First-principles data

FeRhCo$_2$ (space group I$\bar{4}$m2) / HSE06 / magnetic moment: 2.02 μB per atom
InAu$_7$Ge$_2$ (space group I4/mmm) / PBEsol / density of states within about 0.4 eV of the Fermi level: 0.358 states/eV per atom
CuMoO4 (space group Cmcm) / PBEsol / formation energy: -1.44 eV per atom; vs lab value: CuMoO4 (P-1): formation enthalpy -225 kcal/mol (298 K)
Cu$_2$AlBSe$_4$(100) surface (space group I$\bar{4}$), 10.8 Å slab / r2SCAN / electron affinity: 5.11 eV
NbW$_3$S$_7$Se (space group Cm), $\mathrm{As_{S}}$ (site 4 of 7), sublattice concentration 1/14 / GFN1-xTB (tight binding) / density of states within about 0.4 eV of the Fermi level: 0.412 states/eV per atom
Ba$_9$In$_4$ (space group I4/m) / LDA (remark: doubtful: it includes the strain energy of another functional's geometry) / formation energy: -0.34 eV per atom
Zr2Ta2Rh (space group I4/mmm), (110) surface, 9.4 Å film / BEEF-vdW / computed band gap: 0.00 eV
SrZnIn$_3$ (space group Fmm2) / PBEsol / volume: 25.2 Å³ per atom
TiIn, (001) film, ~10 Å thick ({10-10} of the parent hexagonal lattice), outermost In replaced by Cd / r2SCAN / computed band gap: 0.00 eV
Mo$_2$IrCo(110) surface (space group P4/mmm), 3.8 Å slab / MS0 (remark: doubtful) / density of states within about 0.2 eV of the Fermi level: 1.092 states/eV per atom
Ba$_4$AsSe$_2$(010) surface (space group Cmcm), 15.1 Å slab / HSE12s / work function: 2.37 eV
Cr$_3$Ge (space group Pm$\bar{3}$n), $\mathrm{Ni_{Ge}}$, sublattice concentration 1/8 / HSE06 (remark: doubtful: it includes the strain energy of another functional's geometry) / substitution energy: 1.25 eV
ordered Sc$_2$Mg$_{0.5}$Zn$_{0.5}$Ga (space group P4/mmm) / r2SCAN-L / computed band gap: 0.00 eV
BaAu$_2$SnS$_4$(010) surface (space group I222), 3.8 Å slab / PBEsol / ionization energy: 5.77 eV
γ-GaSe (space group R3m), $\mathrm{Re_{Ga}}$ (site 2 of 2), 7.14% Re-doped / r2SCAN+rVV10 / lattice constant a: 3.760 Å / lattice constant c: 24.01 Å / mean distance from the doped site to its 4 nearest neighbours: 2.403 Å / change in volume per atom: -0.091 %
Hf3Zr2CN4 (space group R3m), neutral Hf vacancy (site 2 of 3), 30-atom cell / MS0 / density of states within about 0.4 eV of the Fermi level: 0.229 states/eV per atom